Computed values

r2SCAN+rVV10 gives the reaction Si-CH3 + CH3OH → Si-OCH3 + CH4 of one molecule with one Si-CH3 bond in hydrogenated amorphous silicon carbonitride (a-SiCN:H, 39 at.% H, Si36N22C28H54 cell) (at one 1.86 Å bond picked for a low product, with the attacked Si bonded to 1 H, 2 N and 1 C, and the leaving C to 3 H and 1 Si at angles of 105°, 107° and 120° to the bond, at the transition state) (remark: the glass is a bond-switching model) a Bader charge on the attacked Si atom of 2.96 e, a leaving C Bader charge of -0.58 e, a Bader charge on the O atom of the molecule of -1.29 e and a net atomic charge of the transferred H from Bader analysis of 0.38 e.